When PdLi2H4 [#139] is calculated with r²SCAN, the heat of formation is -0.34 eV/atom.
We ran r²SCAN on Hf3ScMg2N6 [#12] and found that its heat of formation is -1.81 eV/atom.